Computed values

the aqueous cleavage of the Si-Ge bond of SiH2(OH)-Ge(GeH3)3 (a cluster model of SiGe) by F⁻, 3 further explicit waters, etchant at 1 mol/L, associative path / PBE0-D3(BJ)/SMD//B3LYP-D4 (remark: this method missed its lab check; the change with temperature is unreliable; ωB97M-V's barriers for Ge and SiGe are far above those from measured etch rates) / log10 of the reaction rate per bond in 1/s from the Eyring equation at 80 °C with 1 M etchant: 3.5